Ba1 Eu1 Mn1 S3 (space group No. 63); r2SCAN+rVV10; average volume of barium atoms by Bader partitioning: 27.1 Å³; average volume of europium atoms by Bader partitioning: 18.8 Å³; average volume of manganese atoms by Bader partitioning: 13.4 Å³; average volume of sulfur atoms by Bader partitioning: 31.3 Å³
Al2 Cu4 La3 (space group No. 12); r2SCAN; average volume of lanthanum atoms by Bader partitioning: 24.7 Å³; average volume of copper atoms by Bader partitioning: 20.8 Å³; average volume of aluminum atoms by Bader partitioning: 17.2 Å³
Pd2AuSn2 (space group P3m1); r2SCAN; average volume of palladium atoms by Bader partitioning: 17.6 Å³; average volume of gold atoms by Bader partitioning: 23.0 Å³; average volume of tin atoms by Bader partitioning: 19.7 Å³
B1 Co1 V1 (space group No. 51); r2SCAN; average volume of vanadium atoms by Bader partitioning: 8.6 Å³; average volume of cobalt atoms by Bader partitioning: 10.9 Å³; average volume of boron atoms by Bader partitioning: 8.8 Å³
Cr4 Cu3 O24 P6 (space group No. 2); r2SCAN+U; average volume of copper atoms by Bader partitioning: 10.2 Å³; average volume of chromium atoms by Bader partitioning: 7.7 Å³; average volume of phosphorus atoms by Bader partitioning: 2.7 Å³; average volume of oxygen atoms by Bader partitioning: 13.2 Å³
Co1 Pu1 S3 Tl1 (space group No. 11); r2SCAN; average volume of thallium atoms by Bader partitioning: 30.7 Å³; average volume of cobalt atoms by Bader partitioning: 12.5 Å³; average volume of plutonium atoms by Bader partitioning: 19.6 Å³; average volume of sulfur atoms by Bader partitioning: 28.2 Å³
antiperovskite Co3PdN; r2SCAN; average volume of cobalt atoms by Bader partitioning: 9.9 Å³; average volume of palladium atoms by Bader partitioning: 16.7 Å³; average volume of nitrogen atoms by Bader partitioning: 8.2 Å³
Ru5GaAl4 (space group P4/mmm); r2SCAN; average volume of ruthenium atoms by Bader partitioning: 20.5 Å³; average volume of gallium atoms by Bader partitioning: 10.8 Å³; average volume of aluminum atoms by Bader partitioning: 4.9 Å³
BaCu6P2 (space group P4/mmm); r2SCAN; average volume of barium atoms by Bader partitioning: 25.8 Å³; average volume of copper atoms by Bader partitioning: 12.4 Å³; average volume of phosphorus atoms by Bader partitioning: 21.9 Å³
Ca1 Cl1 Mn1 O2 (space group No. 12); r2SCAN+U; average volume of calcium atoms by Bader partitioning: 12.8 Å³; average volume of manganese atoms by Bader partitioning: 8.7 Å³; average volume of oxygen atoms by Bader partitioning: 14.2 Å³; average volume of chlorine atoms by Bader partitioning: 31.0 Å³
Ga1 Pt2 Sn1 (space group No. 62); r2SCAN; average volume of platinum atoms by Bader partitioning: 21.3 Å³; average volume of gallium atoms by Bader partitioning: 12.8 Å³; average volume of tin atoms by Bader partitioning: 17.6 Å³
Al1 Ca2 Ga1 O5 (space group No. 36); r2SCAN; average volume of calcium atoms by Bader partitioning: 11.2 Å³; average volume of gallium atoms by Bader partitioning: 7.5 Å³; average volume of aluminum atoms by Bader partitioning: 3.4 Å³; average volume of oxygen atoms by Bader partitioning: 13.5 Å³
Na2NpSbTe4 (space group P2/m); r2SCAN+rVV10; average volume of sodium atoms by Bader partitioning: 10.2 Å³; average volume of neptunium atoms by Bader partitioning: 23.8 Å³; average volume of antimony atoms by Bader partitioning: 25.3 Å³; average volume of tellurium atoms by Bader partitioning: 46.6 Å³
Br2 Cl4 K2 Rh1 (space group No. 139); r2SCAN+rVV10; average volume of potassium atoms by Bader partitioning: 21.2 Å³; average volume of rhodium atoms by Bader partitioning: 13.0 Å³; average volume of bromine atoms by Bader partitioning: 31.9 Å³; average volume of chlorine atoms by Bader partitioning: 28.4 Å³
BaGeO3 (space group P-62m); r2SCAN; average volume of barium atoms by Bader partitioning: 26.8 Å³; average volume of germanium atoms by Bader partitioning: 8.7 Å³; average volume of oxygen atoms by Bader partitioning: 17.7 Å³
P2 Pd1 Rh1 Sr1 (space group No. 119); r2SCAN; average volume of strontium atoms by Bader partitioning: 16.1 Å³; average volume of rhodium atoms by Bader partitioning: 17.6 Å³; average volume of palladium atoms by Bader partitioning: 17.0 Å³; average volume of phosphorus atoms by Bader partitioning: 17.2 Å³
Al1 Co4 Fe1 (space group No. 12); r2SCAN; average volume of iron atoms by Bader partitioning: 10.9 Å³; average volume of cobalt atoms by Bader partitioning: 12.9 Å³; average volume of aluminum atoms by Bader partitioning: 5.9 Å³
F6 Li2 Pt1 (space group No. 136); r2SCAN; average volume of lithium atoms by Bader partitioning: 2.9 Å³; average volume of platinum atoms by Bader partitioning: 12.2 Å³; average volume of fluorine atoms by Bader partitioning: 13.2 Å³
In1 N2 Si1 Ti4 (space group No. 187); r2SCAN; average volume of titanium atoms by Bader partitioning: 9.8 Å³; average volume of indium atoms by Bader partitioning: 24.1 Å³; average volume of silicon atoms by Bader partitioning: 20.2 Å³; average volume of nitrogen atoms by Bader partitioning: 11.5 Å³
Ba2 Cl1 H2 I1 O2 (space group No. 156); r2SCAN; average volume of barium atoms by Bader partitioning: 27.2 Å³; average volume of oxygen atoms by Bader partitioning: 20.0 Å³; average volume of hydrogen atoms by Bader partitioning: 3.5 Å³; average volume of iodine atoms by Bader partitioning: 52.6 Å³; average volume of chlorine atoms by Bader partitioning: 36.9 Å³
Ca1 O6 V1 Y2 (space group No. 1); r2SCAN+U; average volume of calcium atoms by Bader partitioning: 11.3 Å³; average volume of yttrium atoms by Bader partitioning: 12.9 Å³; average volume of vanadium atoms by Bader partitioning: 7.1 Å³; average volume of oxygen atoms by Bader partitioning: 14.3 Å³
Al3 La1 Rh1 (space group No. 107); r2SCAN; average volume of lanthanum atoms by Bader partitioning: 22.4 Å³; average volume of rhodium atoms by Bader partitioning: 32.9 Å³; average volume of aluminum atoms by Bader partitioning: 15.2 Å³
Pt4 Zn9 Zr11 (space group No. 65); r2SCAN; average volume of zirconium atoms by Bader partitioning: 15.8 Å³; average volume of platinum atoms by Bader partitioning: 24.3 Å³; average volume of zinc atoms by Bader partitioning: 19.5 Å³
Ge2 Pt4 Sr3 (space group No. 12); r2SCAN; average volume of strontium atoms by Bader partitioning: 19.0 Å³; average volume of platinum atoms by Bader partitioning: 28.7 Å³; average volume of germanium atoms by Bader partitioning: 19.0 Å³
Br3 Cd1 In1 (space group No. 62); r2SCAN+rVV10; average volume of cadmium atoms by Bader partitioning: 17.0 Å³; average volume of indium atoms by Bader partitioning: 29.3 Å³; average volume of bromine atoms by Bader partitioning: 33.6 Å³
As2 Si1 Ti3 Zr3 (space group No. 189); r2SCAN; average volume of zirconium atoms by Bader partitioning: 16.3 Å³; average volume of titanium atoms by Bader partitioning: 12.2 Å³; average volume of silicon atoms by Bader partitioning: 23.5 Å³; average volume of arsenic atoms by Bader partitioning: 24.7 Å³
C13H19ClO3 (space group No. 4); r2SCAN+rVV10; average volume of carbon atoms by Bader partitioning: 7.5 Å³; average volume of hydrogen atoms by Bader partitioning: 6.5 Å³; average volume of oxygen atoms by Bader partitioning: 15.1 Å³; average volume of chlorine atoms by Bader partitioning: 30.9 Å³
Bi1 In1 Se2 (space group No. 160); r2SCAN+rVV10; average volume of bismuth atoms by Bader partitioning: 24.0 Å³; average volume of indium atoms by Bader partitioning: 29.4 Å³; average volume of selenium atoms by Bader partitioning: 31.8 Å³
F6 Ga1 Mg1 Tl1 (space group No. 74); r2SCAN; average volume of thallium atoms by Bader partitioning: 33.6 Å³; average volume of magnesium atoms by Bader partitioning: 4.4 Å³; average volume of gallium atoms by Bader partitioning: 6.3 Å³; average volume of fluorine atoms by Bader partitioning: 14.5 Å³
BaFe2IrO6(O2) (space group C2/m); r2SCAN+U; average volume of barium atoms by Bader partitioning: 24.2 Å³; average volume of iron atoms by Bader partitioning: 8.9 Å³; average volume of iridium atoms by Bader partitioning: 10.5 Å³; average volume of oxygen atoms by Bader partitioning: 12.9 Å³
As3 La2 Mg1 Rh4 (space group No. 115); r2SCAN; average volume of lanthanum atoms by Bader partitioning: 20.7 Å³; average volume of magnesium atoms by Bader partitioning: 5.9 Å³; average volume of rhodium atoms by Bader partitioning: 20.4 Å³; average volume of arsenic atoms by Bader partitioning: 19.2 Å³
Cu3 S2 Te2 Ti1 (space group No. 35); r2SCAN; average volume of copper atoms by Bader partitioning: 15.2 Å³; average volume of titanium atoms by Bader partitioning: 10.1 Å³; average volume of tellurium atoms by Bader partitioning: 36.3 Å³; average volume of sulfur atoms by Bader partitioning: 26.9 Å³